First-principles data

When the gas-phase dissociative electron attachment e⁻ + ZrCl3(StBu) → ZrCl3 + StBu⁻ is calculated with PBE0-D3(BJ)//ωB97X-D3(BJ) (remark: not checked against measurements), the thermodynamic energy threshold E_thr at 0 K is 1.70 eV.
When gaseous Si(SH)2 (name: bis(sulfanyl)silicon) is calculated with ωB97M-V//ωB97X-D3(BJ), the energy change on structural relaxation of the cation after vertical ionization is -0.35 eV and the anion relaxation energy (E_relaxed − E_neutral geometry) is -0.29 eV.
We ran ωB97M-V without VV10//ωB97X-D3(BJ) on gaseous SnI (name: tin monoiodide) and found that its net dipole moment is 2.17 D.
When gaseous WF6(NMe3) (name: hexafluoro(trimethylamine)tungsten) is calculated with ωB97M-V without VV10//ωB97X-D3(BJ) (remark: not checked against measurements), the mean static electronic polarizability ⟨α⟩ is 14.1 Å3.
When a C atom (in CH4GaO; bonded to 3 H and Ga) of the adsorbed product of the step O-GaMe2* + H2O → O-GaMe(OH)* + CH4 (earlier: GaMe3 binds at O-H and loses Me as CH4) on α-cristobalite SiO2(101) surface with 4.9 single silanol groups per nm² (coverage 0.61 per nm²) is calculated with HSE06 ΔSCF on r²SCAN+rVV10 geometries (remark: not checked against measurements; the product may have lower forms), the C 1s binding energy shift with respect to C bound to 3 H and one Ga in gaseous trimethylgallium is 0.44 eV.
We ran transition-state theory on ωB97M-V//r²SCAN+rVV10 on the reaction [CH3O3S]* + Hf(NMe2)4 → NMe2* + [CH3O3S]Hf(NMe2)3* (Hf(NMe2)4 = tetrakis(dimethylamido)hafnium) at a full inhibitor layer of methanesulfonic acid (bound by MeSO3H + OH* → CH3SO3* + H2O; 4.2 per nm²) on a-HfO2 slab with 6.7 surface OH per nm² (1.19 nm² cell, gas at 10 Pa) (remark: not checked against measurements; from a constrained structure, not a true saddle; in the adsorbed product the ligand only bridges to the surface; one patch of a glass that a learned potential made; the constraint may raise the top; the product can fall back, so it assumes a further step that takes 1 s; with estimated vibrations) and found that its log10(net TOF / s⁻¹) at 150 °C, without competing reactions is -28.3, its log10(net TOF / s⁻¹) at 250 °C, without competing reactions is -26.9 and its log10(net TOF / s⁻¹) at 350 °C, without competing reactions is -25.9.
When gas-phase dissociative attachment (e + Nb(NH2)3 → NH2 + Nb(NH2)2⁻) is calculated with r²SCAN-D4//ωB97X-D3(BJ) (remark: not checked against measurements), the thermodynamic energy threshold E_thr at 0 K is 3.53 eV.
We ran r²SCAN+rVV10 on the reaction [C6H17N2Si]* + Mo(MeCp)(CO)2(NO) → [C6H17N2Si]Mo(MeCp)(CO)(NO)* + CO (Mo(MeCp)(CO)2(NO) = dicarbonyl(methylcyclopentadienyl)(nitrosyl)molybdenum) at a full inhibitor layer of bis(dimethylamino)dimethylsilane (bound by SiMe2(NMe2)2 → SiC6H17N2* + ½ H2; 2.0 per nm²) on Mo(110) (clean surface) (1.54 nm² cell) (remark: an unconfirmed saddle) and found that its net Bader charge of the reacting N atom at the TS is -1.37 e, its net Bader charge of the reacting Mo atom at the TS is 1.59 e and its net Bader charge of the reacting C atom at the TS is 0.99 e.